Computed values

CoNiCu4 [P3m1], (11-20) surface, 3.7 Å film by hybrid DFT (HSE06) => near-Fermi-level density of states (DOS, window half-width ≈ 0.2 eV) 0.220 states/eV per atom, spin polarization near E<sub>F</sub> -1.09 %
BaAuGe2 [Cmcm] by DFT-LDA => near-Fermi-level density of states (DOS, window half-width ≈ 0.2 eV) 0.414 states/eV per atom